Calculated properties

NiCu2P in R3m; DFT (r2SCAN); interband part of Im ε(ω) at a photon energy of 0.5 eV 16; interband part of Im ε(ω) at a photon energy of 0.75 eV 27; interband part of Im ε(ω) at a photon energy of 1 eV 21; interband part of Im ε(ω) at a photon energy of 1.25 eV 21; interband part of Im ε(ω) at a photon energy of 1.5 eV 19; interband part of Im ε(ω) at a photon energy of 2 eV 16